DFT results

Compound & Space group & Theory & E_hull [meV per atom] & Atomization energy per atom [eV atom⁻¹] & Density ρ [g/cm3] \\
\hline
Y3Ag3ZrSe8 & R-3m & r2SCAN+rVV10 & 49 & 4.75 & 5.84 \\